Calculated properties

Formula	Case	Theory	Remark	E_seg (best site, relative to the matching site in bulk NiAl, negative if bound) [eV]
substitutional W on Al sites at the Σ3 (111)[11̄0] STGB in CsCl-structured NiAl	solute coverage 1.76 atoms/nm²	r2SCAN meta-GGA	not checked against measurements	-0.71